First-principles data

Crystal, Symmetry, Method, Result
monoclinic Ca2InSbAs, P2_1/m, r2SCAN+rVV10, CIE 1976 lightness 71; CIE 1976 a* coordinate 3; colour coordinate b* 6; C*_ab 7
monoclinic Ba2InTaS6, P2_1/c, r2SCAN+rVV10 shifted to the HSE06 gap, RI (long-wavelength limit) 2.94; ε_∞ 8.65; index of refraction at 589 nm 3.76; long-wavelength Δn 0.023; Δn(589 nm) 0.090; direct absorption onset at α = 1 μm⁻¹ 1.89 eV
orthorhombic Ca2Pt5Be4, Fmmm, r²SCAN, Fermi-level DOS including spin-orbit effects 0.25 per eV per atom; E_coh (SOC) 4.95 eV per atom
monoclinic AlB12C2, Cm, r²SCAN, ΔE_hull 0.0 meV/atom; crystal binding energy relative to isolated atoms 6.32 eV per atom; crystal density 2.61 g/cm³